Computed values

compound	symmetry	functional	volume [A^3/atom]
PbZnCa	P6<sub>3</sub>mc	r²SCAN	24.8